Calculated properties

bare Cu(100), ordered monolayer of the phosphonic acid C4H11O3P (R-PO(OH)2 → RPO3H* + ½ H2, R = butyl), 4.51 molecules per nm², 2 per cell
functional: optB88-vdW on rev-vdW-DF2 geometries
remark: not checked against measurements; noisy by about 0.05 eV
work function of the surface without the monolayer: 4.83 eV